{"formula": "hexagonal CaYPt₄In₂", "sg": "P6̄m2", "xc": "r2SCAN", "average Bader charge of Ca [e]": 1.41, "average Bader charge of Y [e]": 1.84, "average Bader charge of Pt [e]": -1.14, "average Bader charge of In [e]": 0.65}
{"formula": "tetragonal Cs₂RuF₆", "sg": "I4/mmm", "xc": "r2SCAN", "average Bader charge of Cs [e]": 0.94, "average Bader charge of Ru [e]": 2.17, "average Bader charge of F [e]": -0.68}
{"formula": "cubic Rh₃InC", "sg": "Pm3̄m", "xc": "r2SCAN", "average Bader charge of Rh [e]": -0.03, "average Bader charge of In [e]": 0.83, "average Bader charge of C [e]": -0.74}
{"formula": "monoclinic Ce₅C₆Br₃", "sg": "C2/m", "xc": "r2SCAN", "average Bader charge of Ce [e]": 1.73, "average Bader charge of C [e]": -1.07, "average Bader charge of Br [e]": -0.75}
{"formula": "Y2MgCu2", "sg": "C2/c", "xc": "r2SCAN", "average Bader charge of Y [e]": 1.44, "average Bader charge of Mg [e]": 1.05, "average Bader charge of Cu [e]": -1.96}
{"formula": "alpha-AgF₂", "xc": "r2SCAN", "average Bader charge of Ag [e]": 1.28, "average Bader charge of F [e]": -0.64}
{"formula": "triclinic RbCrAs₂O₇", "sg": "P1̄", "xc": "r²SCAN+U", "average Bader charge of Rb [e]": 0.89, "average Bader charge of Cr [e]": 1.99, "average Bader charge of As [e]": 2.83, "average Bader charge of O [e]": -1.22}
{"formula": "YCu3O4", "sg": "Pm-3n", "xc": "r²SCAN+U", "average Bader charge of Y [e]": 2.25, "average Bader charge of Cu [e]": 0.89, "average Bader charge of O [e]": -1.23}
{"formula": "tetragonal Y₂ScCSb", "sg": "P4/mmm", "xc": "r2SCAN", "average Bader charge of Y [e]": 1.55, "average Bader charge of Sc [e]": 1.46, "average Bader charge of C [e]": -2.40, "average Bader charge of Sb [e]": -2.16}
{"formula": "orthorhombic CsPbPaS₄", "sg": "Imma", "xc": "r²SCAN+rVV10", "average Bader charge of Cs [e]": 0.81, "average Bader charge of Pb [e]": 1.07, "average Bader charge of Pa [e]": 2.33, "average Bader charge of S [e]": -1.05}
{"formula": "tetragonal Rh₂UO₆", "sg": "P4₂/mnm", "xc": "r2SCAN", "average Bader charge of Rh [e]": 1.48, "average Bader charge of U [e]": 2.97, "average Bader charge of O [e]": -0.99}
{"formula": "rhombohedral Sc₄IrAg₃", "sg": "R3̄m", "xc": "r2SCAN", "average Bader charge of Sc [e]": 1.57, "average Bader charge of Ir [e]": -2.45, "average Bader charge of Ag [e]": -1.28}
{"formula": "LiInSiO₄ olivine", "xc": "r2SCAN", "average Bader charge of Li [e]": 0.91, "average Bader charge of In [e]": 2.05, "average Bader charge of Si [e]": 3.30, "average Bader charge of O [e]": -1.56}
{"formula": "tetragonal Mg₈Zn", "sg": "I4/mmm", "xc": "r2SCAN", "average Bader charge of Mg [e]": 0.39, "average Bader charge of Zn [e]": -3.08}
{"formula": "orthorhombic Ca₃Pd₂Pt", "sg": "Cmmm", "xc": "r2SCAN", "average Bader charge of Ca [e]": 1.35, "average Bader charge of Pd [e]": -1.23, "average Bader charge of Pt [e]": -1.58}
{"formula": "Ca2Rh3Si", "sg": "P63/mmc", "xc": "r2SCAN", "average Bader charge of Ca [e]": 1.29, "average Bader charge of Rh [e]": -0.98, "average Bader charge of Si [e]": 0.35}
{"formula": "Mg3Ag6Zn", "sg": "P21/m", "xc": "r2SCAN", "average Bader charge of Mg [e]": 1.56, "average Bader charge of Ag [e]": -0.81, "average Bader charge of Zn [e]": 0.19}
{"formula": "tetragonal Ba₈Bi₅Sb", "sg": "I4̄", "xc": "r²SCAN+rVV10", "average Bader charge of Ba [e]": 1.24, "average Bader charge of Bi [e]": -1.63, "average Bader charge of Sb [e]": -1.75}
{"formula": "triclinic BiMn₂Cl₈", "sg": "P1̄", "xc": "r²SCAN+U+rVV10", "average Bader charge of Bi [e]": 1.74, "average Bader charge of Mn [e]": 1.53, "average Bader charge of Cl [e]": -0.60}
{"formula": "orthorhombic Lu₃C₂H", "sg": "Immm", "xc": "r2SCAN", "average Bader charge of Lu [e]": 1.76, "average Bader charge of C [e]": -2.25, "average Bader charge of H [e]": -0.77}
{"formula": "tetragonal Rh₄CuAl₅", "sg": "P4/mmm", "xc": "r2SCAN", "average Bader charge of Rh [e]": -2.16, "average Bader charge of Cu [e]": -1.33, "average Bader charge of Al [e]": 1.99}
{"formula": "monoclinic AgAuZn", "sg": "Cm", "xc": "r2SCAN", "average Bader charge of Ag [e]": 0.02, "average Bader charge of Au [e]": -0.54, "average Bader charge of Zn [e]": 0.52}
{"formula": "hexagonal Zr₃NiRh₂Zn₃", "sg": "P6̄2m", "xc": "r2SCAN", "average Bader charge of Zr [e]": 1.60, "average Bader charge of Ni [e]": -0.84, "average Bader charge of Rh [e]": -1.66, "average Bader charge of Zn [e]": -0.22}
{"formula": "orthorhombic BaCu₃Zn₂", "sg": "Cmcm", "xc": "r2SCAN", "average Bader charge of Ba [e]": 1.19, "average Bader charge of Cu [e]": -0.37, "average Bader charge of Zn [e]": -0.04}
{"formula": "Co2AuZn3", "sg": "Cmmm", "xc": "r2SCAN", "average Bader charge of Co [e]": 0.04, "average Bader charge of Au [e]": -0.84, "average Bader charge of Zn [e]": 0.25}
{"formula": "orthorhombic Sc₅NbRu₆", "sg": "Immm", "xc": "r2SCAN", "average Bader charge of Sc [e]": 1.49, "average Bader charge of Nb [e]": 1.13, "average Bader charge of Ru [e]": -1.43}
{"formula": "monoclinic Li₇Fe₅O₁₂", "sg": "C2", "xc": "r²SCAN+U", "average Bader charge of Li [e]": 0.90, "average Bader charge of Fe [e]": 1.91, "average Bader charge of O [e]": -1.32}
{"formula": "monoclinic Ba₄IrAuI₂", "sg": "P2/m", "xc": "r²SCAN+rVV10", "average Bader charge of Ba [e]": 1.22, "average Bader charge of Ir [e]": -1.87, "average Bader charge of Au [e]": -1.31, "average Bader charge of I [e]": -0.84}
{"formula": "orthorhombic PbO", "sg": "Pnma", "xc": "r²SCAN+rVV10", "average Bader charge of Pb [e]": 1.23, "average Bader charge of O [e]": -1.23}
{"formula": "orthorhombic Lu₄Zn₅Ge₆", "sg": "Cmc2₁", "xc": "r2SCAN", "average Bader charge of Lu [e]": 1.63, "average Bader charge of Zn [e]": 0.12, "average Bader charge of Ge [e]": -1.19}
{"formula": "Co13Ga3", "sg": "Amm2", "xc": "r2SCAN", "average Bader charge of Co [e]": -0.05, "average Bader charge of Ga [e]": 0.20}
{"formula": "TiFe6Al5", "sg": "C2/m", "xc": "r2SCAN", "average Bader charge of Ti [e]": 1.32, "average Bader charge of Fe [e]": -1.57, "average Bader charge of Al [e]": 1.62}